Formula; Space group; System; Functional; Result
(001)-oriented monoclinic Zr2RhAu6 surface; C2/m, monoclinic; thickness t = 18.7 Å; r2SCAN; "mean distance to the nearest neighbour 2.796 Å; distance between the film's outermost nuclei 17.14 Å; shortest distance between two atoms 2.636 Å"
Ir2O2F3; -; (001) slab, thickness: approx. 11 Å, indexing: ordered cell, substitution: Br for outermost F; PBEsol; "mean distance to the nearest neighbour 1.984 Å; height between the outermost atoms 11.79 Å; distance from a replaced site to the nearest atom of the rest of the film 2.395 Å"
(100)-oriented tetragonal W6Mo surface; I4/mmm, tetragonal; thickness t = 7.9 Å; r2SCAN; "mean distance to the nearest neighbour 2.646 Å; distance between the film's outermost nuclei 6.145 Å; shortest distance between two atoms 2.583 Å"
Ag2In; Pnma; (010) surface, 8.4 Å film; r2SCAN; "mean distance to the nearest neighbour 2.907 Å; distance between the film's outermost nuclei 6.874 Å; shortest distance between two atoms 2.896 Å"
(001)-oriented orthorhombic Li9BiSb2 surface; Immm, orthorhombic; thickness t = 6.9 Å; HSE06; "mean distance to the nearest neighbour 2.718 Å; distance between the film's outermost nuclei 4.793 Å; shortest distance between two atoms 2.675 Å"
Sc2Te3; P21/m; (010) surface, 8.1 Å film; HSE06; "mean distance to the nearest neighbour 2.761 Å; distance between the film's outermost nuclei 7.232 Å; shortest distance between two atoms 2.687 Å"
(010)-oriented orthorhombic BaZn2Sb2 surface; Pnma, orthorhombic; thickness t = 4.5 Å; r2SCAN; "mean distance to the nearest neighbour 2.773 Å; distance between the film's outermost nuclei 2.859 Å; shortest distance between two atoms 2.627 Å"
KZnP; -; (11-20) slab, thickness: approx. 10 Å, indexing: ordered cell, substitution: Na for outermost K; PBEsol; "mean distance to the nearest neighbour 2.513 Å; height between the outermost atoms 9.188 Å; distance from a replaced site to the nearest atom of the rest of the film 2.791 Å"
(110)-oriented tetragonal Y5Ag surface; P4/mmm, tetragonal; thickness t = 7.5 Å; r2SCAN; "mean distance to the nearest neighbour 3.238 Å; distance between the film's outermost nuclei 4.823 Å; shortest distance between two atoms 3.016 Å"
(10-10)-oriented hexagonal Rb2NaP surface; P63/mmc, hexagonal; thickness t = 13.7 Å; r2SCAN; "mean distance to the nearest neighbour 3.060 Å; distance between the film's outermost nuclei 13.56 Å; shortest distance between two atoms 2.652 Å"
(100)-oriented tetragonal Ba2Ca2SbBiS surface; I4mm, tetragonal; thickness t = 10.4 Å; r2SCAN; "mean distance to the nearest neighbour 3.001 Å; distance between the film's outermost nuclei 9.247 Å; shortest distance between two atoms 2.637 Å"
Nb2Pt; I4/mcm; (101) surface, 12.0 Å film; r2SCAN; "mean distance to the nearest neighbour 2.652 Å; distance between the film's outermost nuclei 10.44 Å; shortest distance between two atoms 2.584 Å"
(001)-oriented clinopyroxene CaFeGe2O6 surface; -; thickness t = 7.8 Å; r2SCAN; "mean distance to the nearest neighbour 1.820 Å; distance between the film's outermost nuclei 6.667 Å; shortest distance between two atoms 1.702 Å"
(11-20)-oriented delafossite PdCoO2 surface; -; thickness t = 4.2 Å; PBEsol; "mean distance to the nearest neighbour 1.856 Å; distance between the film's outermost nuclei 2.788 Å; shortest distance between two atoms 1.803 Å"
(11-20)-oriented hexagonal RbLuO2 surface; P63/mmc, hexagonal; thickness t = 8.5 Å; HSE06; "mean distance to the nearest neighbour 2.302 Å; distance between the film's outermost nuclei 8.551 Å; shortest distance between two atoms 2.080 Å"
Sr3Au2Sn; P4/mmm; (110) surface, 10.7 Å film; PBEsol; "mean distance to the nearest neighbour 3.165 Å; distance between the film's outermost nuclei 8.209 Å; shortest distance between two atoms 3.060 Å"
Pt5Ni4Cu; P4/mmm; (110) surface, 5.7 Å film; r2SCAN; "mean distance to the nearest neighbour 2.578 Å; distance between the film's outermost nuclei 3.784 Å; shortest distance between two atoms 2.552 Å"
(311)-oriented alpha-calcium fluoride surface; -; thickness t = 11.5 Å; HSE06; "mean distance to the nearest neighbour 2.242 Å; distance between the film's outermost nuclei 10.58 Å; shortest distance between two atoms 2.106 Å"
(010)-oriented monoclinic V2Se3 surface; Cm, monoclinic; thickness t = 15.5 Å; PBEsol; "mean distance to the nearest neighbour 2.416 Å; distance between the film's outermost nuclei 14.31 Å; shortest distance between two atoms 2.343 Å"
(110)-oriented cubic TiRuIrAl surface; F-43m, cubic; thickness t = 12.8 Å; r2SCAN; "mean distance to the nearest neighbour 2.577 Å; distance between the film's outermost nuclei 10.94 Å; shortest distance between two atoms 2.491 Å"
hexagonal Co2AsTe2; P63/mmc, hexagonal; free-standing 2D crystal, 2 layers thick; r2SCAN+D3(BJ); "mean distance to the nearest neighbour 2.451 Å; height between the outermost atoms 13.89 Å; mean spacing of the layers 8.601 Å"
(010)-oriented monoclinic Cs2GeSeTe surface; P21/m, monoclinic; thickness t = 8.8 Å; PBEsol; "mean distance to the nearest neighbour 2.872 Å; distance between the film's outermost nuclei 7.605 Å; shortest distance between two atoms 2.398 Å"
Ti2MnIn; P4/mmm; (110) surface, 6.4 Å film; r2SCAN; "mean distance to the nearest neighbour 2.601 Å; distance between the film's outermost nuclei 4.794 Å; shortest distance between two atoms 2.404 Å"
Hf5SSe9; Cm; sheet, 1 layer; r2SCAN+D3(BJ); "mean distance to the nearest neighbour 2.636 Å; height between the outermost atoms 3.205 Å; lattice constant a 3.749 Å; lattice constant b 32.33 Å"
(11-20)-oriented rhombohedral Ga3B2P3Sb2 surface; R3m, rhombohedral; thickness t = 7.5 Å; r2SCAN; "mean distance to the nearest neighbour 2.196 Å; distance between the film's outermost nuclei 7.419 Å; shortest distance between two atoms 1.890 Å"
MnRh5Cu2; I4/mmm; (100) surface, 3.8 Å film; PBEsol; "mean distance to the nearest neighbour 2.513 Å; distance between the film's outermost nuclei 1.837 Å; shortest distance between two atoms 2.482 Å"
Ga4NP3; P3m1; (11-20) surface, 9.2 Å film; r2SCAN; "mean distance to the nearest neighbour 2.165 Å; distance between the film's outermost nuclei 8.105 Å; shortest distance between two atoms 1.840 Å"
(100)-oriented tetragonal LaPd4Sn2 surface; P42/mnm, tetragonal; thickness t = 12.0 Å; PBEsol; "mean distance to the nearest neighbour 2.659 Å; distance between the film's outermost nuclei 10.16 Å; shortest distance between two atoms 2.548 Å"
(11-20)-oriented rhombohedral Y2PdSe surface; R-3m, rhombohedral; thickness t = 5.9 Å; r2SCAN; "mean distance to the nearest neighbour 2.774 Å; distance between the film's outermost nuclei 4.149 Å; shortest distance between two atoms 2.689 Å"
(10-10)-oriented hexagonal TiNiSi surface; P-62m, hexagonal; thickness t = 10.5 Å; r2SCAN; "mean distance to the nearest neighbour 2.406 Å; distance between the film's outermost nuclei 9.408 Å; shortest distance between two atoms 2.308 Å"
trigonal TaFeTe2; P3m1, trigonal; free-standing 2D crystal, 1L nanosheet; r2SCAN+D3(BJ); "mean distance to the nearest neighbour 2.546 Å; height between the outermost atoms 3.567 Å; lattice constant a 4.058 Å"
(010)-oriented orthorhombic MgCdS2 surface; Pmc21, orthorhombic; thickness t = 14.1 Å; HSE06; "mean distance to the nearest neighbour 2.448 Å; distance between the film's outermost nuclei 11.99 Å; shortest distance between two atoms 2.400 Å"